Computed values

HSEsol predicts that RbVNiO6 [Imma] has a largest single-site spin moment (m_max) of 0.734 μB. PBE predicts that YScIn2N4 [Pmm2] (Pmm2 order with 46% unlike pairs) has a unit cell dimension a of 3.354 Å, a lattice parameter b of 4.750 Å, a c-axis lattice parameter of 6.582 Å, a mass per unit volume of 6.643 g/cm³ and a mean NN distance of 2.319 Å. PBE predicts that ordered SrZr0.5Ti0.5O3 [P4mm] has a formation energy from the elements of -3.20 eV/atom. PBE+D3(BJ) gives AlBNP [P-6m2] (+1.5% biaxial strain in the (0001) plane) a mean atomic volume of 14.4 Å³/atom. MACE-MPA-0 (machine-learned potential) gives ordered SnZr0.5Ti0.5O3 [Pmm2] (remark: doubtful: it relaxed to a cell whose proportions differ from the given one's by over 8%) a mean atomic volume of 15.0 Å³/atom. PET-OMat-S (machine-learned potential) predicts that orthorhombic platinum silicide [Pnma] (remark: without LO-TO splitting) has a highest phonon wavenumber at q = 0 (without LO–TO splitting) of 407 cm⁻¹. vdW-DF-C09 predicts that hafnium germanate (HfGeO4) [P-4m2] (on the lattice of HfSnO4) has a me* of 0.16 mₑ. rev-vdW-DF2 predicts that WMoAs2I2 [P-6m2] has a N(E) within ~0.2 eV of EF of 0.841 states/eV per atom. PBEsol predicts that ordered Ga0.75Al0.25N [P3m1] has a ΘD (elastic) of 664.9 K. CHGNet 0.3.0 (machine-learned potential) predicts that Be2RuPt [P4/mmm] (remark: without LO-TO splitting) has a highest phonon wavenumber at q = 0 (without LO–TO splitting) of 386 cm⁻¹. PBEsol gives KScNb2O6 [Amm2] a mass per unit volume of 4.741 g/cm³, a mean NN distance of 2.068 Å, a unit cell dimension a of 7.930 Å, a lattice parameter b of 5.512 Å, a c-axis lattice parameter of 5.864 Å and an average distance from the Nb site to its 6 nearest neighbors of 2.009 Å. SCAN gives YSc3AlN5 [Cm] (-0.5% biaxial strain in the (010) plane) a strain energy per atom of 0.628 meV per atom and a direction-averaged in-plane stress σip (positive for tension) of -1.960 GPa. CHGNet 0.3.0 (machine-learned potential) gives ordered Sn0.125Ge0.875 [Cm] (+1% biaxial strain in the (001) plane) a mean atomic volume of 25.4 Å³/atom. r2SCAN gives Cs2CuNiF6 [P4/mmm] a magnetic moment of 0.00 μB per atom. PBEsol predicts that CaFe2HfO6 [R32] (at 3 GPa) has a mean atomic volume of 10.0 Å³/atom. revPBE predicts that CdBi4Te7 [P-3m1] (remark: doubtful) has a me* of 0.10 mₑ.